Calculated properties

According to HSE06 ΔSCF on r²SCAN+rVV10 geometries, a surface Hf atom (bonded to 6 O, and to F of the adsorbate; 1.6 Å below the adsorbate-free surface's top heavy atom) beside reacted NF3 (split into F2N (on N) and F (on Hf)) on aminated monoclinic HfO2(001), with 3.8 bridging NH2 and 3.8 bridging OH per nm² (coverage 0.95 per nm²) (remark: its lab check passed, but had no case like this; the surface is metastable, as it has a lower form; its calibration, in a metal, may not carry over; other products may be lower; less sure for a transition metal in a compound) has a core-level Hf 4f7/2 binding energy (from the vacuum level of the adsorbate-free surface, calibrated to one measured line) of 21.00 eV.